First-principles data

According to r²SCAN, a complex of carbon on the oxygen site and magnesium on the hafnium site (C_O–Mg_Hf) in HZO (space group #7) (ordered alloy, lowest-energy configuration for each charge state) (remark: the supercell may bias an open shell's anisotropy; not checked against measurements) has a lowest of the three principal elastic dipole components, charge -1, Fermi level pinned to the VBM (positive = lattice dilation) of -1.9 eV, an elastic dipole P_mid (intermediate eigenvalue, positive for outward expansion of the crystal), charge -1, EF = VBM of 10.8 eV and a highest elastic dipole principal value for the defect with charge -1, Fermi level at the top of the valence band (expansion positive) of 15.8 eV.
According to DD-PBE0 on HSE06 geometries, Ca on Al's site next to Cl on O's site in alpha-Al2O3 (space group R-3c) (charge +2, spin 1, about C1 symmetry, nucleus: O with 3 Al at 1.88 to 1.95 Å, 1 O at 2.13 Å and 1 Ca at 2.18 Å, 5.85 Å from the atom with the most spin) has an isotropic ¹⁷O hyperfine constant A_iso of -36.6 MHz, a uniaxial hyperfine constant b of the oxygen-17 nucleus (A∥ = a + 2b) of -38.0 MHz, a ¹⁷O quadrupolar coupling constant CQ of -7.43 MHz and an atomic spin population (Voronoi partitioning) of 0.455 electrons.
At the HISS level, an O vacancy plus H close to the interface between amorphous SiO₂ and β-phase Ga₂O₃(-201) (site 1.0 Å deep in the β-Ga₂O₃ layer from interface 1) (remark: one site in one model; a metastable level in HSE06; the passivant doesn't stay bonded at the defect; an unsure charge correction; its depth differs with its charge; the same calculation in HSE06 missed its lab check) shows a (+3/+2) CTL referenced to the VBM of β-Ga₂O₃ of 5.33 eV.
According to HSE06-D3(BJ)//r2SCAN+rVV10, the reaction Al* + 3 F* + PEt3(g) → AlF3(PEt3)(g) at the added Al atom (originally bonded to 5 F) on α-AlF₃(01-12) with a single AlF₃ ad-unit (surface area of 1.92 nm² per cell) (remark: not checked against measurements) has an overall reaction energy per atom removed of 1.41 eV.
At the ωB97M(2) with measured sublimation enthalpies and rev-vdW-DF2's formation energy of the solid level, the reaction 5 Mo(N(CH3)2)4(g) + 3 SiH4(g) → Mo5Si3(s) + 16 HN(CH3)2(g) + 4 CH3NCH2(g) (remark: the same calculation in ωB97M-V missed its lab check) shows an enthalpy change of the reaction at 298 K of -9.19 eV.
According to HSE, interstitial Ta in zinc-blende GaAs (space group F-43m) (charge +2, spin 3/2, about Td symmetry, nucleus: Ga with 4 As at 2.45 to 2.46 Å, 8.39 Å from the atom with the most spin, mean of 24 alike) (remark: the isotropic part lacks core polarization) has an A_iso(⁶⁹Ga) of 1.07 MHz and an anisotropic part (A∥ − a_iso)/2 of the ⁶⁹Ga hyperfine interaction of 0.11 MHz.
According to ωB97M-V/SMD//B3LYP-D4, Ge-H bond scission in GeH₃-H by OH⁻ with N(CH₃)₄⁺ in water (microsolvated by 3 additional H2O, c(preassociated etchant) = 1 mol/L, associative path) (remark: this method missed its lab check) has an electronic energy of the reactant complex relative to the isolated reactants of -17.9 kJ/mol, an electronic energy ΔE of the first intermediate (an adduct) with the separated reactants as zero of 55.5 kJ/mol, a ΔEel(separated reactants → IM2, bond broken and new group on the central atom) of 55.9 kJ/mol and an electronic energy of the post-reactive complex measured from the reactants at infinite separation of -7.8 kJ/mol.
At the HSE level, a complex of tin on the silicon site and zirconium on the silicon site (Sn_Si–Zr_Si) in alpha-quartz silica (most favourable atomic arrangement for each defect charge) (remark: the supercell may bias an open shell's anisotropy; not checked against measurements) shows a lowest of the three principal elastic dipole components, charge +1, Fermi level pinned to the VBM (positive = lattice dilation) of -5.5 eV, an elastic dipole P_mid (intermediate eigenvalue, positive for outward expansion of the crystal), charge +1, EF = VBM of 1.2 eV and a highest elastic dipole principal value for the defect with charge +1, Fermi level at the top of the valence band (expansion positive) of 11.2 eV.
According to BEEF-vdW on rev-vdW-DF2 geometries, an ordered monolayer of the sulfonic acid C6H6O3S (R-SO3H → RSO3* + H*, R = phenyl, H* on a surface anion) on bare RuO2(110) (5.1 molecules per nm², 2 per cell) (remark: not checked against measurements; r2SCAN+rVV10's magnetism here may be an artefact; not every molecule is bonded to the surface; without spin, though the layer may be magnetic) has an average reaction energy per adsorbate (uncoated surface and gas as reference, negative = favourable) of -1.46 eV.
At the DD-r2SCAN level, Be on Ga's site next to Mn on Ga's site in wurtzite GaN (space group P63mc) (in its lowest form at each charge) (remark: not checked against measurements) shows a relaxation volume ΔV_rel of the +1 charge state, Fermi energy at the valence band edge of -6.9 Å³, a charge-state +1 relaxation volume, Fermi level pinned to the conduction band edge of -0.9 Å³, a ∂E^f/∂ε_biax, (001) plane, tensile ε > 0, q = +1, EF = VBM of 168 meV/%, a dE_f/dε for uniaxial stress ∥ [100] (ε > 0 in tension, q = +1, EF = E_VBM, min. over orientations) of 50 meV/% and a max ∂E_form/∂ε for [100] uniaxial stress, tension positive, maximum taken over orientations, charge state q = +1, εF = VBM of 60 meV/%.
At the r²SCAN level, an In atom (bonded to 4 O; to 5 O without the defect; 2.53 Å from the defect) at an O vacancy with two H 3.6 and 3.9 Å away (charge +2; as one H on metal and a hydroxyl; the missing O was bonded to 1 In and 3 Zn; the metals nearest to the vacant site are Zn at 1.7 Å, Zn at 2.2 Å, Zn at 2.2 Å, In at 2.5 Å and Zn at 3.0 Å) in amorphous indium gallium zinc oxide with an atomic ratio of In:Ga:Zn = 2:1:3 (remark: such values missed their lab check, which had only other elements; a learned potential made the glass) shows a ¹¹⁵In nuclear quadrupole coupling constant (C_Q) of 435 MHz and an EFG asymmetry parameter η of 0.78.
According to rev-vdW-DF2, solid Cr(C4H7)(C5H5)(CO)2 (C4H7 has SMILES C=C([CH2-])C) (molecular crystal, sp. gr. P21/c, Z(primitive) = 4) has a crystal density of 1.536 g/cm3, a lattice parameter (unique axis) of 9.047 Å and a lowest optical phonon frequency at q = 0 of 40 cm^-1.
According to rev-vdW-DF2, solid Zr(C7H15N2O)4 (C7H15N2O has SMILES CCN(C)C([O-])=NC(C)C) (molecular crystal, SG P21/c, 4 f.u./primitive cell, hypothetical packing modeled on the Hf analog) (remark: this method missed its lab check on differences between like compounds; this functional's sublimation energies depend on the pseudopotentials) has a vibrationless sublimation energy Δ_subE at 0 K of 181.6 kJ/mol, a latent heat of sublimation at 298 K, estimated by subtracting 2RT from the static energy of 176.7 kJ/mol, a cohesive energy of the crystal relative to unrelaxed molecules of 196.3 kJ/mol and an intramolecular energy change on going from the crystal conformation to the relaxed gas-phase conformation of -14.6 kJ/mol.
At the HSE06 on r2SCAN geometries level, Fe on B's site at the B core of the 90° Shockley partial in BAs (space group F-43m) (Burgers vector 1/6⟨112⟩, line along ⟨110⟩, glide plane (111), core structure: glide set, with the double-period reconstruction, one defect per 13.5 Å of line) (remark: the same calculation in r2SCAN missed its lab check in Si) shows an Eb to the dislocation (Eb > 0 attractive), EF at midgap, q_core = 0, q_bulk = -1 of 1.27 eV, an Eb to the dislocation (q = +1, Eb > 0 attractive) of 2.31 eV and an Eb to the dislocation (q = 0, Eb > 0 attractive) of 1.61 eV.
At the HISS level, selenium on the oxygen site (Se_O) in β-gallium oxide (O site, CN = 4 (Ga), d_avg = 2.01 Å, M = 0 μB (q = +4), 1 μB (q = +3), metastable at q = +3) (remark: it has rearranged away from the named sites; one charge is never the lowest (negative U); an unsure charge correction; such values missed their lab check) shows an optical ionization energy (vertical) for electron detrapping from charge +3 of 4.69 eV.
At the PBEsol on r2SCAN geometries level, osmium hopping between interstitial positions in tantalum nitride (space group #187) (remark: not checked against measurements) shows a migration barrier within the (001) plane of 1.67 eV, an upper bound on the barrier to 3D long-range migration, Em of 3.44 eV and a formation energy of the highest transition state for Os migration, referenced to bulk Os of 14.70 eV.